SiMe(OMe)3 adsorbed on bare Cu(111), coverage 1.14 per nm², intact by r²SCAN+rVV10 => min. d(O–Cu), adsorbate O to surface Cu 2.25 angstrom, largest adsorption-induced change in Si-O bond length 0.022 angstrom, largest adsorption-induced change in C-O bond length 0.022 angstrom, largest adsorption-induced change in Si-C bond length -0.010 angstrom